Calculated properties

Calculations on KLiTlMgSbSe4 in R3m with r²SCAN+rVV10 yield a density of 4.95 g/cm³, an energy above competing phases of 29 meV/atom and a cohesive energy of 3.23 eV/atom.